Simulation summary

crystal	space group	system	functional	remark	substitution energy E_sub [eV]
B2 RuSi	-	Na(Si) defect, 1 in 16	r2SCAN+D3(BJ)-ATM	-	1.52
TiPd4Al3	R-3m	Ge(Al) defect (site 1 of 2), 1 in 12	mBEEF	doubtful: it includes the strain energy of another functional's geometry	1.70
CdZn4O5	I-4m2	Hg(Zn) defect (site 1 of 2), 1 in 20	SevenNet-0+D3(BJ) (machine-learned potential)	-	2.61
Mg3Ag4Al	I4/mmm	Cd(Mg) defect (14-fold site), 1 in 15	PET-MAD-S 1.6 (machine-learned potential)	-	0.32
Mg2RuIn	P63/mmc	Cd substituting for In, 1 in 8	MS-B86bl	doubtful: it includes the strain energy of another functional's geometry	0.62
ZrV2O7	Pa-3	Y(Zr) defect, 1 in 4	DFT (PBEsol)	-	2.28
YZr3N4	Pm-3m	Sc(Zr) defect, 1 in 12	r2SCAN+SOC	doubtful	-0.52
A15 Cr3Ge	-	Ga(Ge) defect, 1 in 8	vdW-DF-cx	-	0.23
W3O8	P2/c	Ta substituting for W (site 1 of 2), 1 in 12	r2SCAN+D3(BJ)-ATM	-	-3.11
PdAgSn4	P4/mmm	Ge substituting for Sn, 1 in 16	DFT (r2SCAN)	-	0.43
Cu2GaAlO4	Imm2	Hg(Cu) defect (site 2 of 3), 1 in 8	r2SCAN+rVV10	-	1.99
Mn2Fe3Ni3	P4mm	Cu substituting for Ni (next to 4 Fe, 4 Mn and 4 Ni), 1 in 12	PET-OMat-S (machine-learned potential)	-	0.36
CsSrCl3	P4/mbm	I substituting for Cl (2-fold site), 1 in 18	DFT (r2SCAN)	-	1.09
Rh3Ge2	P-3m1	Al(Ge) defect, 1 in 12	DFT (PBEsol)	-	-0.38
NbSnS2Se2	P-3m1	Fe(Sn) defect, 1 in 4	optB88-vdW	doubtful: it includes the strain energy of another functional's geometry	0.03
SrCaPb2Te4	P2/m	Sn substituting for Pb (site 1 of 2), 1 in 8	hybrid DFT (HSE06)	-	0.53
Fe3Pt4Ni	Pmma	Cu substituting for Fe (site 2 of 3), 1 in 12	PET-OMat-S (machine-learned potential)	-	0.09
CN	Pnnm	Ga substituting for N, 1 in 24	TM	doubtful: it includes the strain energy of another functional's geometry	5.69
Ba3Zn2Sn2	C2/m	Hg substituting for Zn, 1 in 8	PET-OMAD-S (machine-learned potential)	-	-0.62
Zn2SnSiN4	Pmn21	Ga(Si) defect, 1 in 4	optB86b-vdW	doubtful: it includes the strain energy of another functional's geometry	3.51
YAg5Al7	C2	Ga substituting for Al (next to 6 Ag, 7 Al and 1 Y), 1 in 14	DFT (r2SCAN)	-	0.02
ZnIn2	Fm-3m	Ag(In) defect, 1 in 16	hybrid DFT (HSE06)	doubtful: it includes the strain energy of another functional's geometry	0.17
InGaN2	R3m	O substituting for N (next to 1 Ga and 3 In), 1 in 14	DFT (LDA)	doubtful: it includes the strain energy of another functional's geometry	-2.19
Mo2C	P-31m	N(C) defect (site 1 of 2), 1 in 9	hybrid DFT (HSE06)	-	-0.43
Ca2IrInN	P4/mmm	C(N) defect, 1 in 6	DFT (r2SCAN)	-	0.79
NiAl3	Pnma	Hg substituting for Al (3-fold site), 1 in 24	mBEEF	doubtful: it includes the strain energy of another functional's geometry	1.10
Pt2Si	P31m	Fe(Pt) defect (11-fold site), 1 in 18	DFT (r2SCAN)	-	0.57
Hf3PTe3	P21/m	I substituting for Te (4-fold site), 1 in 12	r2SCAN+D3(BJ)-ATM+SOC	doubtful: it includes the strain energy of another functional's geometry	0.18
Ti5GeSi2	Fmmm	Sn(Si) defect, 1 in 8	r2SCAN-L	doubtful: it includes the strain energy of another functional's geometry	1.93
HP2-SiS2	-	Te(Si) defect (site 2 of 3), 1 in 12	hybrid DFT (HSE06)	doubtful: it includes the strain energy of another functional's geometry	3.25
MgGa3	Pm-3m	Si(Ga) defect, 1 in 24	hybrid DFT (HSE06)	-	0.70
HfZrTiTe6	P3m1	Ta(Hf) defect, 1 in 4	PET-OMat-S (machine-learned potential)	doubtful: it includes the strain energy of another functional's geometry	1.53